At the GW (G₀W₀@PBEsol) level, PtTiSr₂O₆ in I4/m, #87 shows a calculated energy band gap of 2.60 eV. At the HSE03 level, La₂O in Cmc2₁, #36 shows a calculated energy band gap of 0.00 eV.